Rb2PtF6 (P-3m1, #164) by DFT (r2SCAN) → linear strain along a (%) per 1% increase in volume 0.27, axial strain εc (%) at a volume strain of 1% 0.46
MgNb3O8 (Cm, #8) by DFT (r2SCAN) → linear strain along a (%) per 1% increase in volume 0.72, percentage b-axis strain at 1% volumetric strain 0.03, axial strain εc (%) at a volume strain of 1% 0.27
CuAl2-type FeGe2 by DFT (r2SCAN) → linear strain along a (%) per 1% increase in volume 0.34, axial strain εc (%) at a volume strain of 1% 0.32
GeTe (Pnma, #62) by r2SCAN+rVV10 → linear strain along a (%) per 1% increase in volume 0.38, percentage b-axis strain at 1% volumetric strain -0.01, axial strain εc (%) at a volume strain of 1% 0.63
BiV3O9 (C222_1, #20) by DFT (r2SCAN) → linear strain along a (%) per 1% increase in volume 0.19, percentage b-axis strain at 1% volumetric strain 0.45, axial strain εc (%) at a volume strain of 1% 0.35
hcp Y by DFT (r2SCAN) → linear strain along a (%) per 1% increase in volume 0.31, axial strain εc (%) at a volume strain of 1% 0.38
Pb3Ga3SbSi2O14 (P321, #150) by DFT (r2SCAN) → linear strain along a (%) per 1% increase in volume 0.38, axial strain εc (%) at a volume strain of 1% 0.24
ferroelectric SrBi2Ta2O9 by DFT (r2SCAN) → linear strain along a (%) per 1% increase in volume 0.53, percentage b-axis strain at 1% volumetric strain 0.17, axial strain εc (%) at a volume strain of 1% 0.29